First-principles data

compound	symmetry	theory	calculated electronic band gap [eV]
iron indium silicide (Fe6InSi)	P-6m2, no. 187	MS2	0.0